Task: estimate the r²SCAN+rVV10 result for Hf4TaN4 [I4/m, #87].
Answer: intermediate-to-maximum principal plasma frequency ratio 1, flat-surface solar absorptance 40 %, visible light transmission (VLT) at 10 nm film thickness 24 %, Q_LSP (−ε′/ε″) at 633 nm 0.13, optical reflectivity at a wavelength of 633 nm 60 % and variation of reflectance R with polarisation at 633 nm 21 points

Task: estimate the r²SCAN+rVV10 result for CdSnSe [Cmme, #67].
Answer: intermediate-to-maximum principal plasma frequency ratio 0.99, flat-surface solar absorptance 40 %, visible light transmission (VLT) at 200 nm film thickness 0.00 %, Q_LSP (−ε′/ε″) at 555 nm 0.12, optical reflectivity at a wavelength of 555 nm 63 % and variation of reflectance R with polarisation at 555 nm 11 points

Task: estimate the DFT (r2SCAN) result for ZrCu2Al5 [I4/mmm, #139].
Answer: intermediate-to-maximum principal plasma frequency ratio 1, flat-surface solar absorptance 40 %, visible light transmission (VLT) at 10 nm film thickness 16.9 %, Q_LSP (−ε′/ε″) at 555 nm 0.00, optical reflectivity at a wavelength of 555 nm 56 % and variation of reflectance R with polarisation at 555 nm 10 points

Task: estimate the r²SCAN+rVV10 result for Ta4W [I4/m, #87].
Answer: intermediate-to-maximum principal plasma frequency ratio 0.81, flat-surface solar absorptance 35 %, visible light transmission (VLT) at 10 nm film thickness 30 %, Q_LSP (−ε′/ε″) at 1064 nm 1.91, optical reflectivity at a wavelength of 1064 nm 87 % and variation of reflectance R with polarisation at 1064 nm 3 points

Task: estimate the DFT (r2SCAN) result for HoNiCu4 [P-6m2, #187].
Answer: intermediate-to-maximum principal plasma frequency ratio 0.68, flat-surface solar absorptance 31 %, visible light transmission (VLT) at 200 nm film thickness 0.00 %, Q_LSP (−ε′/ε″) at 555 nm 0.43, optical reflectivity at a wavelength of 555 nm 60 % and variation of reflectance R with polarisation at 555 nm 7 points

Task: estimate the DFT (r2SCAN) result for Nd3NiTe [P21/m, #11].
Answer: intermediate-to-maximum principal plasma frequency ratio 0.94, flat-surface solar absorptance 47 %, visible light transmission (VLT) at 10 nm film thickness 35 %, Q_LSP (−ε′/ε″) at 633 nm 0.09, optical reflectivity at a wavelength of 633 nm 50 % and variation of reflectance R with polarisation at 633 nm 7 points

Task: estimate the DFT (r2SCAN) result for Pd32Ga3Te9 [R3, #146].
Answer: intermediate-to-maximum principal plasma frequency ratio 1, flat-surface solar absorptance 40 %, visible light transmission (VLT) at 10 nm film thickness 30 %, Q_LSP (−ε′/ε″) at 633 nm 0.23, optical reflectivity at a wavelength of 633 nm 55 % and variation of reflectance R with polarisation at 633 nm 3 points

Task: estimate the DFT (r2SCAN) result for ordered CaMg0.5Zn0.5 [Cmcm, #63].
Answer: intermediate-to-maximum principal plasma frequency ratio 0.88, flat-surface solar absorptance 25 %, visible light transmission (VLT) at 200 nm film thickness 0.00 %, Q_LSP (−ε′/ε″) at 555 nm 1.21, optical reflectivity at a wavelength of 555 nm 69 % and variation of reflectance R with polarisation at 555 nm 19 points

Task: estimate the r²SCAN+rVV10 result for Na8Ag3 [R-3m, #166].
Answer: intermediate-to-maximum principal plasma frequency ratio 0.98, flat-surface solar absorptance 15 %, visible light transmission (VLT) at 10 nm film thickness 58 %, Q_LSP (−ε′/ε″) at 633 nm 2.99, optical reflectivity at a wavelength of 633 nm 85 % and variation of reflectance R with polarisation at 633 nm 5 points

Q: What does r²SCAN+rVV10 give for Ag3BiTe4 [C2/m, #12]?
A: The intermediate-to-maximum principal plasma frequency ratio is 0.67, the flat-surface solar absorptance is 42 %, the visible light transmission (VLT) at 10 nm film thickness is 17 %, the Q_LSP (−ε′/ε″) at 633 nm is 0.00, the optical reflectivity at a wavelength of 633 nm is 57 % and the variation of reflectance R with polarisation at 633 nm is 12 points.

Q: What does DFT (r2SCAN) give for kappa-phase Hf9Mo4Fe?
A: The intermediate-to-maximum principal plasma frequency ratio is 0.69, the flat-surface solar absorptance is 39 %, the visible light transmission (VLT) at 200 nm film thickness is 0.00 %, the Q_LSP (−ε′/ε″) at 555 nm is 0.05, the optical reflectivity at a wavelength of 555 nm is 57 % and the variation of reflectance R with polarisation at 555 nm is 5 points.